r²SCAN+rVV10 run on CF3CH2OH on α-cristobalite SiO2(101) with 4.9 single silanols per nm², associative (non-dissociative) adsorption at 0.61 nm⁻² finished: shortest H-bond length, O-H···O, measured from the adsorbate's H to the acceptor O = 1.73 angstrom, largest O-H bond length change upon adsorption = 0.023 angstrom, largest C-F bond length change upon adsorption = -0.014 angstrom, largest C-O bond length change upon adsorption = 0.010 angstrom
RPBE//r²SCAN+rVV10 run on H-terminated GaN(0001)-(2×2) with N adatoms, neutral S atom on N's site, cell cross-section 1.05 nm² parallel to the surface (remark: r2SCAN+rVV10 missed its lab check; may include the trapping of the dopant's carrier; the polar slab has an unscreened field) finished: energy change on moving the atom from the sixth to the fourth layer = -0.31 eV
LAK on r²SCAN geometries run on amorphous indium zinc oxide with an atomic In:Zn ratio of 1:1, O atom (bonded to 2 In and 1 Zn; to 2 In and 2 Zn without the defect; 3.95 Å from the defect) at interstitial H (charge -1; as a hydroxyl; nearest metals In at 2.6 Å, In at 2.7 Å, In at 2.7 Å, Zn at 2.9 Å and Zn at 3.1 Å) (remark: such values missed their lab check; a learned potential made the glass; metals trap two of the electrons, and in HSE06 such forms are almost never as stable as charge +1; includes a lasting rearrangement of the glass) finished: ¹⁷O QCC (C_Q) = 2.24 MHz
harmonic transition-state theory on rev-vdW-DF2 run on decomposition of surface-bound C2H2 to 2 surface-bound CH fragments on nitrogen/titanium-terminated TiN(100) (remark: this method missed its lab check on barriers) finished: log₁₀ of the forward rate constant kf (s⁻¹) at 200 °C = -2.2, log₁₀ of the forward rate constant kf (s⁻¹) at 300 °C = 0.4, log₁₀ of the forward rate constant kf (s⁻¹) at 400 °C = 2.2, log10(k_rev/s⁻¹) at 300 °C, per site at unit coverages = 8.9, base-10 logarithm of the reactive sticking coefficient at 300 °C = -10.7
rev-vdW-DF2 run on CHCHCHCC(ads) → C2H2(ads) + CHCC(ads) on NbSi2(10-12) with Si termination (remark: this method missed its lab check; the barrier may be far too high, as the path may not begin at the reactant's lowest pose) finished: activation energy from the adsorbed reactant = 1.68 eV
harmonic transition-state theory on r²SCAN+rVV10//rev-vdW-DF2 run on elementary step SiClCH3* + * → SiCH3* + Cl* on Mo(110) (remark: the same calculation in rev-vdW-DF2 missed its lab check on barriers; the saddle is mainly another motion than the bond's breaking) finished: log₁₀ of the forward rate constant kf (s⁻¹) at 200 °C = 12.2, log₁₀ of the forward rate constant kf (s⁻¹) at 300 °C = 12.3, log₁₀ of the forward rate constant kf (s⁻¹) at 400 °C = 12.3, log10(k_rev/s⁻¹) at 300 °C, per site at unit coverages = -3.5
r²SCAN+rVV10 run on p(2×2) asymmetric-dimer reconstruction of clean Si(100), C atom (bonded to 2 C and O) of intact adsorbed acetylacetone (enol), adsorbed at a surface density of 0.85 × 10¹⁴ per cm² (remark: at best metastable, as a reacted form is lower) finished: shortest C–C bond length = 1.34 angstrom, max. C-C bond distance = 1.49 angstrom, d_C-O = 1.38 angstrom, vertical distance above the highest heavy atom of the adsorbate-free surface = 2.2 angstrom
r²SCAN with HSE06 band edges run on hafnium oxide (space group Pca21), Nb at the Hf position (Nb_{Hf}) (remark: less sure for a partly filled d or f shell; a charge may not be stable; the host's gap may be too narrow; this method missed its lab check) finished: (4-/3-) CTL above the VBM = 5.39 eV, (4-/3-) CTL below the CBM = 0.69 eV
r2SCAN run on non-crystalline In–Ga–Zn oxide with [In]:[Ga]:[Zn] = 2:2:1, Ga atom (bonded to 4 O; 3.23 Å from the defect) at interstitial H (charge +1; as a hydroxyl; nearest metals Ga at 2.3 Å, Zn at 2.6 Å, Ga at 2.9 Å, In at 3.1 Å and Ga at 3.2 Å) (remark: such values missed their lab check; a learned potential made the glass; includes a lasting rearrangement of the glass) finished: ⁷¹Ga quadrupolar coupling constant C_Q = 22.4 MHz, quadrupolar asymmetry parameter ηQ = 0.84
ωB97X-D3(BJ) run on gas-phase ligand exchange Ti(N(CH3)2)4 + Al(CH3)3 → Ti(N(CH3)2)3(CH3) + Al(N(CH3)2)(CH3)2 finished: change in entropy from reactants to products at 298 K and 1 bar = -5.8 J/(mol K), ΔZPE of reaction = 4.1 kJ/mol
r²SCAN+rVV10 run on lone palladium (Pd) atom on free-standing monolayer h-BN with an isolated B vacancy, lattice stretched 6% in both in-plane directions, at its landing site (remark: this method missed its lab check) finished: d⊥ from the sheet mid-plane = 0.80 angstrom
detailed balance with unit sticking on rev-vdW-DF2 run on cyclic adsorbate cyclo[C(CH2CH3)CH2CH2CH2CH2CH] on a Ru(10-15) slab (remark: this method missed its lab check on binding energies) finished: log10(kd/s⁻¹) for desorption at 200 °C = -4.7, log10(kd/s⁻¹) for desorption at 300 °C = -0.7, log10(kd/s⁻¹) for desorption at 400 °C = 2.1
r2SCAN run on Ti-doped monoclinic Hf0.5Zr0.5O2 (P21/c) with 6.25% of cation sites substituted, epitaxially strained to the (111) plane of the polar phase at +2% biaxial strain, in its own lowest-energy orientation, single Hf15Zr15Ti2O64 SQS (remark: not checked against measurements) finished: ⟨ε^S⟩, static relative permittivity = 21.7, static permittivity normal to the film at fixed strain, with its long axis at about 55° to the film's normal, its twofold axis at about 55° to the film's normal and the normal within its obtuse angle = 22.6, orientationally averaged ε∞ = 4.97, smallest principal static relative permittivity, strain-clamped = 17.2, intermediate principal component of the static permittivity tensor (clamped) = 23.4, highest principal component of the static clamped-strain permittivity = 24.5
harmonic transition-state theory on RPBE//rev-vdW-DF2 run on surface dissociation step CH2NH* + * → CHNH* + H* on Al/Sc-terminated Al3Sc(111) finished: log₁₀ of the forward rate constant kf (s⁻¹) at 200 °C = 6.5, log₁₀ of the forward rate constant kf (s⁻¹) at 300 °C = 7.6, log₁₀ of the forward rate constant kf (s⁻¹) at 400 °C = 8.4, log10(k_rev/s⁻¹) at 300 °C, per site at unit coverages = 8.4, base-10 logarithm of the reactive sticking coefficient at 300 °C = 0.0
HSE06 on r²SCAN geometries run on reduced-density amorphous InGaZnO4 (ρ = 5.53 g cm⁻³), Ga atom (bonded to 4 O; 2.91 Å from the defect) at an O vacancy holding one H (charge -1; as H on metal; the missing O was bonded to 2 In and 1 Ga; nearest metals Ga at 2.0 Å, In at 2.6 Å, In at 2.9 Å, Ga at 2.9 Å and Zn at 3.3 Å) (remark: such values missed their lab check; a learned potential made the glass; metals trap two of the electrons, and in HSE06 such forms are almost never as stable as charge +1) finished: ⁷¹Ga quadrupolar coupling constant C_Q = 13.7 MHz
r²SCAN+rVV10 run on bare (0001) face of cobalt, reaction TiCl4 → TiCl3* + Cl*, cell footprint 0.84 nm² (remark: this method missed its lab check on barriers) finished: activation barrier relative to the adsorbed state = 0.20 eV, ΔE‡ relative to the separated reactants = -2.49 eV
ωB97X-D3(BJ) run on gas-phase reaction WCl5 + Si(OCH3)(OSiH3)3 → W(OSi(OSiH3)3)Cl4 + CH3Cl, second reactant: a molecular model of a methoxy group; surface modeled: silica finished: W-O distance (new bond, first product) = 1.79 angstrom, Mayer bond order (MBO) of the newly formed W–O bond in the first product = 1.28, W Hirshfeld charge (first product) = 0.61 e, d(C–Cl) of the new bond in the second product = 1.77 angstrom, second-product Mayer bond order for the newly created C–Cl bond = 0.97, q(C) (Hirshfeld, second product) = -0.08 e
ωB97M-V//ωB97X-D3(BJ) run on the gas-phase dissociation YH⁺ → Y⁺ + H (remark: not checked against measurements; a ground state's spin is unsure; spin-contaminated) finished: dissociation energy D_0 = 2.62 eV
rev-vdW-DF2 run on CH3CH(CH3)NC(CH3)N on Al/Ni-terminated NiAl(110) finished: adsorbate net charge from Bader charge analysis = -1.40 e, work function change upon adsorption at one adsorbate per 0.94 nm² = -1.10 eV, harmonic ν_max of the adsorbate = 3040 cm⁻¹
optB88-vdW//r²SCAN+rVV10 run on bare Cu(111), reaction [C4H4N]* + HfCp(NMe2)3 → NMe2* + [C4H4N]Hf(C5H5)(NMe2)2* (HfCp(NMe2)3 = (cyclopentadienyl)tris(dimethylamido)hafnium) at a full inhibitor layer of pyrrole (bound by pyrrole → C4H4N* + ½ H2; 4.0 per nm²), 1.48 nm² cell (remark: not checked against measurements; a surface atom is drawn up, over an unknown barrier) finished: reaction energy before product desorption, relative to the separated reactants = -0.39 eV
HSE06 + one-dimensional multiphonon theory run on β-Si3N4 (space group P63/m), As on N's site, on the N site with 3 Si neighbours at a mean 1.74 Å, net spin 1 μB at charge -1 and 0 μB at charge -2, in a metastable form at charge -1 (remark: one charge is never the lowest (negative U); depends on where the coupling is taken; such values missed their lab check badly, and real capture can be far faster) finished: σn (direct multiphonon, 300 K, q = -1) = 1e-19 cm², σn (direct multiphonon, 150 K, q = -1) = 4.5e-21 cm², σn (direct multiphonon, 450 K, q = -1) = 7.6e-19 cm², direct multiphonon electron capture coefficient at 300 K for the defect in charge state -1 = 1.4e-12 cm³/s, activation energy of the electron capture cross-section near 300 K, charge state -1 = 0.13 eV
HSE06 on r²SCAN geometries run on amorphous In-Ga-Zn oxide (In:Ga:Zn = 3:1:1), O atom (bonded to 2 In and 1 Zn; 3.21 Å from the defect) at an O vacancy (charge +2; the missing O was bonded to 3 In; nearest metals In at 2.6 Å, In at 2.6 Å, In at 2.7 Å, In at 3.1 Å and In at 3.5 Å) (remark: such values missed their lab check; a learned potential made the glass) finished: ¹⁷O QCC (C_Q) = 4.48 MHz
r2SCAN run on TaN (space group P-6m2), WC-type structure, in shear on (11-22) along [-1-123], other stresses relaxed finished: modulus of rigidity at low strain = 300 GPa
ωB97M-V//r²SCAN+rVV10 run on surface-fluorinated monoclinic ZrO2(-111) (F coverage: 18.0 atoms/nm²), reaction Zr(hfac)2* + F* + Hhfac(g) → Zr(hfac)3* + HF(g) at a top Zr atom (originally bonded to already come out onto the surface, 6.4 Å from its site, and has 6 F), rebuilt surface geometry, in-plane cell area 1.33 nm² (remark: not checked against measurements; crowded by its periodic images; the surface has many rebuilt forms, and lower ones may exist; the surface is metastable, as it has a lower form) finished: ligand-uptake reaction energy = -0.13 eV